DFT results

compound, symmetry, theory, colour CIELAB (L*), colour CIELAB (a*), colour CIELAB (b*), colour CIELAB (C*)
Pd2AuZn9, #123, r2SCAN, 87, 0.00, 3, 3
YPt2Si, #63, r2SCAN, 74, -2, 0.00, 2
TaVNi, #38, r2SCAN, 81, 2, 0.00, 2
CaIn2Ga, P4/mmm, r2SCAN, 93, 0.00, 1, 1
SrNi2Ir3, #191, r2SCAN, 85, 0.00, -3, 4
Ba3(CN2)2, Immm, r2SCAN, 64, -2, 15, 15
PtAl2, Pnma, r2SCAN, 74, 1, -1, 1
Rh2TaSn, I4/mmm, r2SCAN, 76, 0.00, -1, 1